Formula  Space group  System  Method  Remark  Surface energy per unit area [J m⁻²]  measured
Ta3Hf2LiP6  P6_3/mcm  (10-12) surface plane  DFT-r2SCAN  -  1.28  -
LaZn10Al  I41/amd  (112) surface  DFT-r2SCAN  -  1.12  -
KBa3O2  Pmmn  (012) surface  DFT-r2SCAN  -  0.19  -
Ru8Re12Sc9N6  P312  (0001) surface plane  DFT-r2SCAN  -  1.90  -
Zn3CdSb8  P2_1  (001) surface plane  r²SCAN+rVV10  -  0.41  -
PtNi2Fe  P4_2/mmc  (112) surface plane  DFT-r2SCAN  -  1.99  -
Nb2ZrSbTe6  I4/mmm  (211) surface plane  r²SCAN+rVV10  -  0.87  -
Tc5Si3  Pbam  (041) surface  DFT-r2SCAN  -  1.85  -
zircon-type scandium arsenate  I4_1/amd  (310) surface plane  DFT-r2SCAN  -  0.86  -
Na3AgGeTe4  P-43n  (210) surface  r²SCAN+rVV10  -  0.28  -
Sr2CaOs9Pt3Sb36  P-3  (02-21) surface  DFT-r2SCAN  may be polar  1.00  -
ZnMgTe2  Pna2_1  (100) surface plane  DFT-r2SCAN  -  0.31  -
Sr4Sb2Se  I-42d  (100) surface plane  r²SCAN+rVV10  -  0.64  -
SrTiO3  R-3c  (12-32) surface  DFT-r2SCAN  -  1.22  -
TiHgCu2Te4  P-42m  (111) surface plane  DFT-r2SCAN  -  0.37  -
zinc nitrate  R-3  (0001) surface plane  r²SCAN+rVV10  -  0.14  -
Hf5Tc3O  P4/mmm  (001) surface  DFT-PBEsol  -  1.48  -
SnNa2GeBr6  R3  (10-11) surface plane  r²SCAN+rVV10  -  0.23  -
TlCs2Sb7  P-1  (100) surface plane  r²SCAN+rVV10  perhaps lowered by a distortion  0.16  -
Bi2GaO5  C2/c  (11-1) surface  DFT-r2SCAN  -  0.59  -
Au3PdS8  P2/m  (001) surface plane  r²SCAN+rVV10  -  0.27  -
monoclinic tridymite (silica)  Cc  (101) surface plane  DFT-r2SCAN  may be polar  2.00  SiO2 (phase not stated): mean surface energy 0.287 J/m²
HfGa2S4  P3m1  (11-20) surface plane  r²SCAN+rVV10  -  1.01  -
Cs2SiTe3  C2/m  (11-1) surface plane  r²SCAN+rVV10  -  0.17  -